The Asᵢ defect in monoclinic HfO₂ (charge state +3) was studied in HSE06, where its distance from As to O (the 4th nearest O) equals 2.43 Å, its stretching force constant between As and O (the 4th nearest O) equals -0.9 eV/Å², its distance from As to Hf (the nearest Hf) equals 2.46 Å and its stretching force constant between As and Hf (the nearest Hf) equals 18.1 eV/Å².